{"formula": "low-density amorphous InGaZnO4 (5.24 g/cm³)", "case": "O atom (of a hydroxyl; neighbours Zn at 2.00 Å (which has 4 O), Zn at 2.06 Å (4 O), Zn at 2.11 Å (4 O); H at 0.987 Å; 0.99 Å from the defect) at interstitial H (charge +1; as a hydroxyl; nearest metals Zn at 2.4 Å, Zn at 2.4 Å, Zn at 2.7 Å, In at 2.8 Å and Ga at 2.9 Å), smeared by 1 eV, energy axis anchored to the peak position measured for ZnO", "xc": "r²SCAN with a full core hole", "remark": "not checked against measurements; a learned potential made the glass; includes a lasting rearrangement of the glass", "O K-edge σ_abs at peak 1 of 3 [Mb]": 1.19, "O K-edge XANES peak height (absolute cross section, 2nd of 3 peaks) [Mb]": 1.27, "maximum cross-section of the 3rd of 3 peaks in the O K-edge absorption spectrum [Mb]": 0.35}
{"formula": "amorphous GaZnO_x (Ga/Zn = 1/2)", "case": "O atom (neighbours Zn at 1.91 Å (which has 4 O), Zn at 1.96 Å (3 O), Zn at 2.00 Å (4 O), Zn at 2.14 Å (4 O); 2.91 Å from the defect) at an O vacancy (charge +2; the missing O was bonded to 3 Zn; nearest metals Zn at 1.8 Å, Zn at 1.9 Å, Ga at 3.0 Å, Ga at 3.1 Å and Ga at 3.2 Å), smeared by 1 eV, energy axis anchored to the peak position measured for ZnO", "xc": "r²SCAN with a full core hole", "remark": "not checked against measurements; a learned potential made the glass; includes a lasting rearrangement of the glass", "O K-edge σ_abs at peak 1 of 5 [Mb]": 1.32, "O K-edge XANES peak height (absolute cross section, 2nd of 5 peaks) [Mb]": 0.61, "maximum cross-section of the 3rd of 5 peaks in the O K-edge absorption spectrum [Mb]": 0.58, "oxygen K-edge X-ray absorption cross section at peak 4 of 5 [Mb]": 0.52, "oxygen K-edge X-ray absorption cross section at peak 5 of 5 [Mb]": 0.43}